Computed values

According to LDA, a neutral Mg vacancy defect in ordered Mg0.5Hg0.5Se (I-42d, no. 122) (32-atom cell, from the pure elements) (remark: doubtful: it includes the strain energy of another functional's geometry) has an E_f of 4.8 eV. According to PBEsol, a neutral Mg vacancy defect (8-fold site) in Sr4Mg3Al (P4/mmm, no. 123) (32-atom cell, from the pure elements) (remark: doubtful) has an E_f of 0.6 eV. According to PBEsol, a neutral Lu vacancy defect (site 1 of 3) in Lu5Sn3O (Fmmm, no. 69) (36-atom cell, from the pure elements) has an E_f of 2.0 eV. According to r²SCAN+SOC, a neutral Ga self-interstitial in Ba2Ga3Al4Ge (P-4m2, no. 115) (40-atom cell, from the pure elements) (remark: doubtful: it includes the strain energy of another functional's geometry) has an E_f of 2.3 eV. According to HSE06, a neutral O interstitial in Zr2AgIn (P4/mmm) (32-atom cell, from the pure elements) (remark: doubtful: it includes the strain energy of another functional's geometry) has an E_f of -3.5 eV. At the HSE06 level, a neutral Pd vacancy defect (site 6 of 7) in PtPd14Bi (Amm2, no. 38) (32-atom cell, from the pure elements) (remark: doubtful: it includes the strain energy of another functional's geometry) shows an E_f of 0.9 eV. According to HSE06, a neutral Zn-on-Sn antisite defect in ScZnSn (Pnma, no. 62) (24-atom cell, from the pure elements) (remark: doubtful: it includes the strain energy of another functional's geometry) has an E_f of 0.1 eV. According to PBEsol, a neutral Sr vacancy defect (site 5 of 7) in ordered Ba0.0625Sr0.9375 (P4/mmm, no. 123) (32-atom cell, Sr-rich) has an E_f of 1.1 eV. According to LAK, neutral Li in an interstitial position in CsAgPSe3 (P21/c, no. 14) (24-atom cell, from the pure elements) (remark: doubtful: it includes the strain energy of another functional's geometry) has an E_f of 0.1 eV. According to PBEsol, a neutral H interstitial in MgZn6O7 (Cm) (28-atom cell, from the pure elements) has an E_f of 1.2 eV. At the optB88-vdW level, a neutral Al vacancy defect in In2AlP3 (C2221, no. 20) (24-atom cell, from the pure elements) (remark: doubtful: it includes the strain energy of another functional's geometry) shows an E_f of 4.7 eV. According to PBEsol, a neutral Be vacancy defect in SrBe2PAs (I4mm, no. 107) (25-atom cell, from the pure elements) (remark: doubtful) has an E_f of 1.8 eV. At the rev-vdW-DF2 level, a neutral Hf vacancy defect (site 2 of 3) in ordered Hf0.75Zr0.25Se1.75Te0.25 (P3m1, no. 156) (36-atom cell, from the pure elements) shows an E_f of 7.1 eV. According to PBEsol, a neutral Ni-on-Yb antisite in YbNi2 (Fd-3m) (24-atom cell, Yb-rich) (remark: doubtful) has an E_f of 2.1 eV. At the GAM level, a neutral Co vacancy defect in Co2AuS4 (I41/amd, no. 141) (28-atom cell, from the pure elements) (remark: doubtful: it includes the strain energy of another functional's geometry) shows an E_f of 2.1 eV. According to PET-OMAD-S (machine-learned potential), a neutral Rh vacancy defect in Ru3RhAl4 (I4/mmm, no. 139) (40-atom cell, from the pure elements) has an E_f of 2.7 eV. At the mBEEF level, a neutral vanadium self-interstitial in VNbO4 (Pmma, no. 51) (24-atom cell, from the pure elements) (remark: doubtful: it includes the strain energy of another functional's geometry) shows an E_f of 2.0 eV. According to r2SCAN, a neutral Hf-on-Rh antisite defect in HfRh2Ga (P4/mmm, no. 123) (32-atom cell, from the pure elements) has an E_f of 2.2 eV. According to PBEsol, a neutral Pd interstitial in PdAu6 (P4/mmm) (28-atom cell, Au-rich) has an E_f of -1.0 eV. At the r2SCAN level, a neutral In-on-Sb antisite defect in In2B2As3Sb (Cm, no. 8) (48-atom cell, from the pure elements) shows an E_f of -0.5 eV. According to PBEsol, a neutral Ge vacancy (site 1 of 6) in SnGe11 (P-4m2) (24-atom cell, Ge-rich) has an E_f of 2.5 eV. According to GAM, a neutral N vacancy defect (next to 4 Hf and 2 Nb) in Hf2Nb2CN3 (P4/mmm, no. 123) (32-atom cell, from the pure elements) (remark: doubtful: it includes the strain energy of another functional's geometry) has an E_f of 0.9 eV. According to r2SCAN, a neutral Mg-on-Ag antisite defect (next to 6 Ag and 6 Ga) in MgAg5Ga6 (C2/m, no. 12) (36-atom cell, from the pure elements) has an E_f of -0.4 eV. According to SCAN, a neutral Te vacancy defect (site 3 of 3) in NbW3S5Te3 (P3m1, no. 156) (36-atom cell, from the pure elements) (remark: doubtful: it includes the strain energy of another functional's geometry) has an E_f of 1.1 eV. At the AM05 level, a neutral Ge vacancy defect in PdGeS (Pca21, no. 29) (24-atom cell, from the pure elements) (remark: doubtful: it includes the strain energy of another functional's geometry) shows an E_f of 3.0 eV. According to MACE-MPA-0 (machine-learned potential), neutral N in an interstitial position in Hf6NbC7 (R-3m, no. 166) (42-atom cell, from the pure elements) (remark: doubtful) has an E_f of 2.1 eV. At the r²SCAN+rVV10 level, a neutral Ni vacancy (site 3 of 5) in TaNi14Ga (P4/mmm) (32-atom cell, from the pure elements) shows an E_f of 2.0 eV. According to r2SCAN, a neutral Hf-on-Nb antisite defect (site 2 of 3) in HfNb6AlC4 (P-6m2, no. 187) (48-atom cell, from the pure elements) has an E_f of -0.4 eV. According to HSE06, a neutral Si-on-Ni antisite defect in Mg2Ni3Si (R-3m, no. 166) (24-atom cell, from the pure elements) (remark: doubtful: it includes the strain energy of another functional's geometry) has an E_f of 0.4 eV. At the optB88-vdW level, a neutral Cu interstitial in VPt2Se4Te2 (C2/m) (27-atom cell, from the pure elements) (remark: doubtful: it includes the strain energy of another functional's geometry) shows an E_f of 0.6 eV. At the PBEsol level, a neutral Se vacancy (site 1 of 2) in HfInSe2 (R3m) (28-atom cell, from the pure elements) shows an E_f of 3.4 eV. According to LDA, a neutral Bi vacancy (site 4 of 4) in CdGa4Bi4S (Cm) (30-atom cell, from the pure elements) (remark: doubtful: it includes the strain energy of another functional's geometry) has an E_f of 2.3 eV.